- one Y atom on free-standing monolayer InSe with one Se vacancy in the upper face, at the transition state for passing through: r2SCAN+rVV10 E_def(sheet) 3.16 eV
- CH3CH2I* → C2H5* + I* on Ir(111) already carrying 7.8 × 10¹⁴ Cl adatoms/cm², 1.03 nm² surface supercell: harmonic transition-state theory on RPBE//rev-vdW-DF2 (remark: the layer rearranges into a higher form than its reference, and a lower one may exist; the barrier may be too high, as the path starts above the reactants' lowest state; the search may have missed a lower arrangement of the layer; a lower path, on which other bonds change too, may exist) common logarithm of the rate constant of the back reaction in s⁻¹ per site, at 300 °C and unit coverages -0.5
- Si2CN4 (silicon carbodiimide nitride) in Aea2, no. 41, manganese-on-silicon substitution, each chemical potential set to the energy per atom of the pure element: r2SCAN with HSE06 band edges (remark: not checked against measurements) E_form (E_F at midgap) 2.98 eV, favoured charge state with the Fermi energy at the middle of the band gap -1 e
- ferroelectric orthorhombic (Pca2_1) Hf0.5Zr0.5O2(001) sandwiched between RuAl(110) electrodes under short-circuit conditions, 8 ML (cation planes), ordered, CsCl-type RuAl strained in-plane to the film, sharp interfaces, single domain, cubic-fluorite reference for P, 1/2 extra N per terminal cation at the top interface, P toward the top interface: spin-polarized r2SCAN+rVV10 on geometries relaxed without spin (remark: the same calculation in HSE06 missed its lab check) electron SBH at the interface on the tail side of the polarization vector 1.61 eV, n-type SBH (polarization into the interface) 1.39 eV, hole Schottky barrier height with polarization pointing away from the interface 3.01 eV, p-type Schottky barrier with polarisation pointing towards the interface 3.23 eV
- layered hexagonal (held flat) GaN with Zn on 16.7% of the cation sites and Hf on 16.7% of the cation sites, clamped to the wurtzite phase's (0001) plane at +2% biaxial strain, one quasi-random Ga32Zn8Hf8N48 cell: DFT (LDA) (remark: not checked against measurements) energy referenced to the wurtzite film 280.0 meV per formula unit
- amorphous Si3N4 with 4.3 × 10¹⁴ F/cm² and 4.3 × 10¹⁴ NH/cm², etch step (*N)3SiF + HF(g) + NH3(g) → (*N)2SiF2 + *NH + NH3(g) (HF breaking the Si-N back bond, with NH3 as the proton's relay), at the silicon atom that originally has one 1.58 Å Si-F bond and 1.73, 1.77 and 1.80 Å Si-N bonds, losing the 1.80 Å bond, 1.16 nm² per cell: r2SCAN+rVV10 (remark: its edge-sharing tetrahedra may be unusually reactive; one patch of a glass that a learned potential made; one site of one small amorphous model; the surface is metastable, as it has a lower form) zero-point energy correction to the reaction energy from separated reactants to separated products 0.13 eV
- one Si atom on free-standing graphene with a four-atom hole (one C and its three neighbours): HSE06-D3(BJ) on r2SCAN+rVV10 geometries (remark: r2SCAN+rVV10 missed the one such barrier measured; bonds of the sheet break open; partly strain, at r2SCAN+rVV10's lattice constant) energy at the translocation transition state referenced to the gas-phase atom -3.74 eV, energy at the transition state for passing through, with respect to adsorption on the pristine sheet -3.21 eV
- β-Ga2O3(001) slab in vacuum (6 cation layers, bulk space group C2/m), orientation referred to a 12.2 Å × 3.0 Å × 5.8 Å cell, in-plane strain ε_xx = ε_yy = -2%, uncovered faces: PBEsol on r2SCAN+rVV10 geometries (remark: not checked against measurements) surface energy (mean of both faces, relative to the equally strained crystal) 1.4 J m⁻², energy relative to the bulk β (C2/m) phase without strain 288.2 meV per cation
- surface decomposition of MoOBr* to MoO* + Br* on the Si termination of Mo5Si3(110): harmonic transition-state theory on RPBE//rev-vdW-DF2 (remark: the barrier may be too low, as DFT didn't follow the whole path) log10(k_f/s⁻¹) at 200 °C 4.2, log10(k_f/s⁻¹) at 300 °C 5.7, log10(k_f/s⁻¹) at 400 °C 6.9, common logarithm of the rate constant of the back reaction in s⁻¹ per site, at 300 °C and unit coverages 3.7
- F⁻ attack, with NH4⁺, on the Si-Si bond of SiF2-Si in water, at an edge site of a ten-atom Si cluster capped with H that models a Si(100) surface, microsolvated by 3 additional H2O, c(preassociated etchant) = 1 mol/L, associative path: ωB97M-V/C-PCM//B3LYP-D4 (remark: this method missed its lab check; the change with temperature is unreliable) log₁₀(k_TST/s⁻¹) per bond (80 °C, [preassociated etchant] = 1 M) 5.3
- a shorted capacitor of polar (Pca21) ZrO2 (001) between Ti-ended TiN(111) electrodes, 8 cation planes thick, rock-salt TiN strained to fit the film, abrupt single-domain model, polarization counted from cubic fluorite, with 1/2 O added and 1/2 H added for each outermost cation at its top interface, polarized toward the top interface, planes counted from the interface that the polarization points away from: r2SCAN+rVV10 (remark: not checked against measurements) LDOS at E_F (cation plane 7) 0.027 per eV per cation, LDOS at E_F (cation plane 8) 0.17 per eV per cation
- ordered Hf0.5Zr0.5O2 in Pc, no. 7, gallium-on-hafnium substitution paired with a nitrogen-on-oxygen substitution, polar orthorhombic phase, Hf and Zr in alternate (001) planes, charge -1, spin 1/2, on the O site with 2 Hf and 1 Zr at a mean 2.11 Å, about C1 symmetry, nucleus: O with 2 Hf at 2.03 to 2.16 Å and 1 Zr at 2.16 Å, 2.68 Å from the atom with the most spin: hybrid DFT (HSE06) (remark: this charge is never the stable one) p-orbital spin population in the atom's PAW sphere 0.037 electrons
- amorphous In-Zn oxide (In:Zn = 1:5), O atom (bonded to 1 In and 3 Zn at 1.97 to 2.10 Å), defect-free, quenched sample 6: HSE06 on r2SCAN geometries (remark: such values missed their lab check; a learned potential made the glass) C_Q (e²qQ/h) of ¹⁷O 2.68 MHz
- intermediate state in Ti-O bond cleavage by F⁻(aq) in TiO2 modeled as the cluster Ti(OH)3-OTi(OH)3, 4 further explicit waters, etchant at 1 mol/L, a path on which the metal first binds the new group; at this point: with the bond whole and a new group other than water on the metal: ωB97M-V/SMD//B3LYP-D4 Wiberg bond index of the Ti–O bond to the leaving group 0.53, IAO net charge q(Ti) of the central atom 1.39 e, IAO charge on the leaving O -0.76 e, Ti–F Wiberg index for the newly created bond 0.57
- amorphous HfO2 with 6.7 OH per 100 Å², then with 6.7 OH per 100 Å² replaced by Cl, recoil ejection of HfCl from the surface, outward-normal kick to the whole HfCl group incl. shared ligands, 3 Hf-O, 3 Hf-Cl and 1 Cl-Hf bonds to the surface, Hf 3.66 Å below the highest atom, 1.19 nm² cell, 0 K: HSE06 on r2SCAN geometries (remark: not checked against measurements; a learned potential made the glass) frozen-geometry removal energy E_rem of neutral HfCl 19.07 eV
- bare amorphous InGaZnO4, surface Zn atom (bonded to 3 O, and to C of the adsorbate; 1.1 Å below the adsorbate-free surface's top heavy atom; one of 2 alike) beside adsorbed InCp (with a ligand detached from its metal), coverage 0.86 per nm²: r2SCAN+rVV10 (remark: one small patch, and a learned potential made the glass; partly dissociated, with a bond stretched by over 18%) smallest bond length d(Zn–O) 1.90 angstrom, maximum bond distance r_max(Zn–O) 2.07 angstrom, distance from surface Zn to the bonded C atom of the adsorbate 2.19 angstrom
- luzonite Ga0.75Al0.25As, palladium-on-aluminum substitution, ordered phase of the alloy, optimal growth conditions for incorporation, chemical potentials of -0.75 eV (Pd) and -1.11 eV (Al) relative to their elemental references: r2SCAN with HSE06 band edges (remark: the defect may not keep this charge in a larger cell; not checked against measurements) defect formation energy of the +3 charge state for E_F at the valence band edge 2.40 eV
- gaseous Se(NHMe)(NEtMe), name: (ethylmethylamido)(methylamido)selenium: CCSD(T)//ωB97X-D3(BJ) (remark: not checked against measurements; the ion is at best metastable) adiabatic ionization energy 7.28 eV, adiabatic electron affinity (AEA) with the anion as a loose complex of fragments -0.13 eV, VDE (fragmented anion, loosely held together) 2.17 eV
- interstitial O2 in an amorphous In–Ga–Zn oxide with atomic ratio In:Ga:Zn = 1:4:1, void-adjacent site average: DD-PBE0 (remark: a learned potential made the glass; not checked against measurements; it may sooner change its charge at most sites; a lower hop is often missed; one hop doesn't show how mobile it is) lowest single-hop migration barrier of O2 in charge state 0 2.28 eV
- the reaction CHCCH(O)CHCCH* + O* → CHCCHCH(O)CC* + OH* on Rh(100): RPBE//rev-vdW-DF2 (remark: not checked against measurements) ΔE_rxn (species adsorbed separately) 0.12 eV
- Si2H6 on Si-terminated C54 TiSi2(111) with a preadsorbed fluorine density of 15.4 × 10¹⁴ atoms/cm², 1.36 nm² surface supercell: RPBE//rev-vdW-DF2 (remark: the same calculation in rev-vdW-DF2 missed its lab check on clean surfaces; the surface itself rearranges; the layer rearranges into a lower form than its reference; it may split as it lands; an adsorbed state may be short-lived; the layer has a lower arrangement that the search missed; may include a further rebuilding of the surface; it binds differently on the clean surface) adsorption energy difference from the bare surface (positive if weaker) -0.03 eV
- a-InGaZnO (In:Ga:Zn = 3:2:1), O atom (bonded to 1 In, 1 Ga and 1 Zn; 3.90 Å from the defect) at interstitial H (charge +1; as a hydroxyl; nearest metals In at 2.4 Å, In at 2.6 Å, Ga at 3.0 Å, In at 3.1 Å and In at 3.3 Å): DFT (r2SCAN) (remark: such values missed their lab check; a learned potential made the glass) C_Q (e²qQ/h) of ¹⁷O 4.39 MHz, asymmetry parameter of the nuclear quadrupole interaction 0.62
- a shorted capacitor of tetragonal (P4mm) PbZr0.5Ti0.5O3 (001) between Ni-ended NiAl(001) electrodes, 16 cation planes thick, ending in (Zr,Ti)O2 below and PbO above, ordered alloy, CsCl-type NiAl strained to fit the film, abrupt single-domain model, at the top electrode: spin-polarized r2SCAN+rVV10 on geometries relaxed without spin (remark: the same calculation in r2SCAN+rVV10 missed its lab check; carriers spilled into the film in r2SCAN+rVV10, so barriers and fields reflect a pinned band edge, not the interface; includes any change in the interface's bonding) change in electron Schottky barrier height on polarization reversal (P away from minus toward the electrode) 0.93 eV
- Si(111) slab bearing a single chemisorbed OH on every top-layer atom, band of the bend of OH bonded to Si (5 modes per cell) at the reacting site before the step O-H* + SiMe3(NMe2) → O-SiMe3* + HNMe2, 1.2 nm² supercell: DFT-PBEsol (remark: not checked against measurements; an idealized termination; rough, from few k-points) IR intensity per cell summed over both in-plane directions 420 km/mol
- SiMe4 adsorbed on a free monolayer of WSe2, molecular adsorption, coverage 0.66 nm⁻²: RPBE-D3//r2SCAN+rVV10 (remark: not checked against measurements) electronic adsorption energy ΔE_ads, exothermic negative -0.46 eV
- SiHCl3* → SiCl3* + H* over RuSi(110) in the CsCl structure type, Ru/Si-terminated, carrying 6.2 CO/nm², 0.97 nm² surface supercell: optB88-vdW//rev-vdW-DF2 (remark: the same calculation in rev-vdW-DF2 missed its lab check on clean surfaces' barriers; DFT didn't follow the whole path) activation energy from the adsorbed reactant 0.38 eV, E_TS − E(gas-phase reactant) -0.26 eV
- Ni(dmap)2 adsorbed on Ni/Si-terminated NiSi(111) precovered with 2.6 N(CH3)2 per nm², 1.54 nm² cell, dmap: 1-dimethylamino-2-propoxide: rev-vdW-DF2 (remark: this method missed its lab check on clean surfaces; the layer rearranges into a higher form than its reference, and a lower one may exist; an adsorbed state may be short-lived) adsorption energy difference from the bare surface (positive if weaker) 2.13 eV
- bare IrO2(110), etch step *OH + *OH → *O + H2O(g) (H2O forming from OH and a neighbouring OH; once the site has reacted with 2 HCl), 1.20 nm² cell: r2SCAN+rVV10 (remark: not checked against measurements; a better way to the gas may need less; a structure isn't fully relaxed; the initial surface may have a lower form) overall barrier including desorption (largest rise from any state to a later one) 3.84 eV
- fluorine-passivated α-Al2O3(0001) with 10.2 fluorine atoms per nm², reaction Al(NH2)* + F* + NH3(g) → Al(NH2)2* + HF(g) at a top Al atom (originally bonded to 3 F and 3 O), reconstructed surface, 1.37 nm² cell: r2SCAN+rVV10 (remark: not checked against measurements; the surface has many rebuilt forms, and lower ones may exist) reaction energy of the ligand uptake step 0.21 eV
- TaN(100) (cubic, clean, distorted), C atom (bonded to 3 H and N; C-N 1.45 Å) of intact adsorbed Sn(NMe2)4, coverage 0.65 × 10¹⁴ cm⁻²: r2SCAN ΔSCF on r2SCAN+rVV10 geometries (remark: its lab check passed, but had no case like this; the thin slab distorts; the surface is metastable, as it has a lower form; the slab is probably too thin, so it may be 0.4 eV off; at best metastable, as a reacted form is lower; the hole is probably overscreened in this small cell; a charge-transfer final state, so the main line may lie higher) C 1s binding energy (referenced to the Fermi level, calibrated to one measured line) 286.74 eV
- interstitial N near the interface of amorphous SiO2 on amorphous InGaZnO4, 1.8 Å into the amorphous InGaZnO4 from interface 2, bonded to 1 Ga + 2 O at charge +3, bonded to 1 In + 1 O + 1 Si + 1 Zn at charge -1: hybrid DFT (HSE06) (remark: one site in one model; includes a wider rearrangement of the stack; its depth differs with its charge; this method missed its lab check) effective correlation energy U_eff at charge state 0 1.26 eV
- amorphous In-Zn oxide (In:Zn = 1:3), In atom (neighbours O at 2.15, 2.17, 2.17, 2.18, 2.26 and 2.37 Å; nearest metal Zn at 2.96 Å; 7.48 Å from the defect) at an O vacancy holding one H (charge 0; as H on metal; the missing O was bonded to 2 In and 2 Zn; nearest metals In at 2.0 Å, Zn at 2.1 Å, Zn at 2.3 Å, In at 2.6 Å and Zn at 2.7 Å): DFT (r2SCAN) (remark: a learned potential made the glass; it may ionize in a larger cell; this form is never the stable one in HSE06) s-orbital spin population in the atom's PAW sphere 0.003 electrons, p-orbital spin population in the atom's PAW sphere 0.000 electrons, spin-up minus spin-down d occupation in the atom's PAW sphere 0.000 electrons